Simulation summary

crystal  symmetry  system  functional  calculated smallest valence-to-conduction band gap at the same k-point [eV]
barium aluminum niobate  Fm$\bar{3}$m  at 6 GPa  MS2  3.345